Calculated properties

According to optB88-vdW//r²SCAN+rVV10, the reaction Ru(tmm)(CO)3 → Ru(tmm)(CO)2* + CO (Ru(tmm)(CO)3 = tricarbonyl(trimethylenemethane)ruthenium) on β-phase Si3N4(0001) covered by 6.0 OH and 6.0 NH per nm² (A = 1.50 nm² per cell) (remark: r2SCAN+rVV10 missed its lab check on barriers; the slab has a lower form) has an activation barrier from the adsorbed state of 1.64 eV and a saddle-point energy relative to the isolated reactants of 0.94 eV.
According to optB88-vdW//rev-vdW-DF2, the surface reaction P2* → 2 P* over the Al-terminated (110) plane of Al3Ta (remark: not checked against measurements) has a ΔEr (each adsorbed species calculated separately) of 0.19 eV.